HfSnTe4 (Imma) by r2SCAN -> theoretical band gap 0.00 eV